Calculated properties

Within B3LYP-D4/C-PCM with 12 explicit outer waters, the aqueous [La(C2H4O7P2)(H2O)5]⁻ ion (dodecahedral, singlet, ligand bound by 3 phosphoryl O, protonated at alcohol O; ligand, in any protonation state: 1-hydroxyethane-1,1-diphosphonate) is found to have a mean lanthanum–phosphoryl oxygen bond length of 2.558 angstrom, a mean La–O(H2O) bond length of 2.672 angstrom, a hydrogen-bond number NHB (donor: solute, acceptor: outer waters) of 6 and a total number of HBs accepted from the outer solvating waters of 11. Within r2SCAN, Pt7Li (space group Fm-3m, cubic) (remark: not checked against measurements) is found to have a ρ₀λ product (constant mean free path approximation) of 5.40 ×10⁻¹⁶ Ω m². Within LAK on r²SCAN geometries, a Ga atom (neighbours O at 1.85, 1.85, 1.90 and 1.90 Å; nearest metal Zn at 2.87 Å; 2.46 Å from the defect) at interstitial H (charge +1; as a hydroxyl; nearest metals Zn at 2.3 Å, Zn at 2.4 Å, Ga at 2.5 Å, Ga at 2.8 Å and In at 3.2 Å) in amorphous InGaZnO4 quenched at 270 K/ps (remark: such values missed their lab check; a learned potential made the glass; the sign means little, as η is near 1) is found to have a C_Q(⁷¹Ga) of -6.9 MHz and a quadrupolar asymmetry parameter ηQ of 1. the gas-phase dissociative ionization e⁻ + WPhCl5 → WPhCl4⁺ + Cl + 2 e⁻ was studied in PBE0-D3(BJ)//ωB97X-D3(BJ) (remark: not checked against measurements), where its thermodynamic threshold energy at 0 K equals 9.63 eV.